- an isolated pair of neutral K and As atoms, lowest electronic state found, relative to the separate atoms: scalar-relativistic CCSD(T) (remark: not checked against measurements) two-body interaction energy at 2.6 Å separation -0.472 eV
- Rh (Fm-3m), free-standing 1.1 nm thick (111) film, 5 atomic layers, with 8 H atoms/nm² adsorbed in an ordered layer on the top face, 300 K, current along [10-1]: PBEsol on rescaled r²SCAN geometries (remark: not checked against measurements; functionals differ widely on its moments) width-normalized ballistic conductance 23.9 G₀/nm, specific ballistic conductance G<sub>b</sub>/A 1.70 ×10¹⁵ S/m², ballistic conductance per area normalized to the bulk value 0.730, electrical conductivity normalized to the bulk value for the same constant relaxation time 0.546, ballistic conductance normalised by that of the bare film for the same transport direction 0.889
- NO overlayer on tetragonal WSi<sub>2</sub>(112) with Si termination, 1.24 nm² cell: RPBE//rev-vdW-DF2 (remark: not checked against measurements; the surface itself rearranges; lies above a mixture of thinner and denser layers in rev-vdW-DF2) integral adsorption energy per adsorbate at 8.0 nm⁻² (negative if bound) -1.52 eV
- gas-phase reaction NiCl2 → NiCl + Cl: ωB97M(2)//PBE0-D3(BJ) reaction enthalpy for bond cleavage at 298 K 349.2 kJ mol⁻¹